DFT results

| Crystal | Symmetry | System | Theory | Remark | Result |
|---|---|---|---|---|---|
| NaTl-type lithium aluminide | - | neutral lithium self-interstitial (Li_i), 32-atom cell, Al-rich | rSCAN | doubtful: it includes the strain energy of another functional's geometry | formation energy E_f 2.27 eV |
| monoclinic YScTa2O8 | P2 | - | DFT (PBEsol) | - | static dielectric constant ε0 23.4 |
| tetragonal FePtNi6 | P4/mmm | substitutional iridium on the platinum site (IrPt), 1 in 4 | DFT (PBE) | - | electronic DOS in a window of about ±0.4 eV centered on the Fermi energy 1.213 states/eV per atom; spin polarization near EF -49.66 %; M_tot per cell 28.58 Bohr magnetons; highest spin magnetic moment among all atomic sites 2.892 Bohr magnetons |
| tetragonal lead(IV) sulfide | I4/mcm | - | PET-MAD-S 1.6 (machine-learned potential) | - | mean atomic volume 24.0 A^3/atom |
| triclinic In6AlPAs6 | P1 | neutral phosphorus self-interstitial (P_i), 28-atom cell, from the pure elements | DFT (LDA) | doubtful: it includes the strain energy of another functional's geometry | formation energy E_f 1.93 eV |
| marcasite-type nickel diantimonide | - | neutral nickel vacancy defect (VNi), 24-atom cell | DFT (r2SCAN) | - | average outward relaxation of the first-neighbor shell around the defect -0.020 Å; maximum displacement of a host atom from its unrelaxed position 0.058 Å |
| gamma-zinc dichloride | - | ultrathin sheet, 5 layers | PBE+D3(BJ) | - | valence band maximum below the vacuum level 7.66 eV |
| Cd2SnO4 | Pbam | (010) surface, 10.1 Å film | PBE+D3 | doubtful: it includes the strain energy of another functional's geometry | specific surface energy 1.09 J/m^2 |
| zabuyelite (lithium carbonate) | - | (001) slab, 8.4 Å film | PBE0@PBE | - | valence band maximum below the vacuum level 7.93 eV |
| monoclinic lithium metaborate | P21/c | (010) slab, 4.4 Å film | AM05 | doubtful: it includes the strain energy of another functional's geometry | specific surface energy 1.36 J/m^2 |
| monoclinic ordered Ta0.75Nb0.25P | C2 | - | DFT (PBEsol) | - | maximum phonon frequency at Γ (simulation cell) 415.6 1/cm; alloy formation enthalpy from the I41md parent compounds NbP and TaP -1.173 meV atom⁻¹ |
| orthorhombic silver copper sulfide | Cmcm | neutral sulfur-on-silver antisite defect (SAg), 24-atom cell | DFT (LDA) | doubtful | M_tot per cell 0.000 Bohr magnetons; highest spin magnetic moment among all atomic sites 0.000 Bohr magnetons |
| tetragonal CaMoS2Cl | I-4m2 | - | PET-OMat-S (machine-learned potential) | - | min. optical phonon freq. at Γ (imag. as negative) 46.03 1/cm |
| Nb3MoN4 | Pmm2 | - | DFT (PBEsol) | - | enthalpy of formation -1.18 eV/atom |
| orthorhombic ordered Hf0.25Ti0.75O2 | Immm | substitutional vanadium on the titanium site (site 1 of 2), 1 in 9 | DFT (PBE) | - | M_tot per cell 1 Bohr magnetons |
| WMoS2Te2 | Cm | sheet, 1 layer | DFT (LDA) | doubtful | harmonic average of the effective mass of holes over crystal directions 0.518 m0 |